First-principles data

Formula & System & Method & Remark & Quadrupole coupling constant C_Q of ¹¹⁵In [MHz] \\
\hline
low-density amorphous InGaZnO$_4$ (5.24 g/cm³) & In atom (bonded to 6 O at 2.05 to 2.56 Å), sample 5, generated by quenching, no defect introduced & LAK on r2SCAN geometries & such values missed their lab check, which had only other elements; a learned potential made the glass & -250 \\